Computed values

a shorted capacitor of polar (Pca21) Hf0.5Zr0.5O2 (111) between Ru(0001) electrodes, 6 cation planes thick, ordered alloy, hcp Ru strained to fit the film, abrupt single-domain model, polarization counted from cubic fluorite, with 1/4 O added for each outermost cation at its top interface, polarized away from the top interface, at the interface that the polarization points toward by r2SCAN+rVV10 (remark: not checked against measurements) => Hf(film)–Ru(electrode) contacts per unit interface area 13.3 per nm², smallest interatomic separation between film-side Hf and electrode-side Ru 2.98 Å, avg. contact length, film Hf to electrode Ru 3.29 Å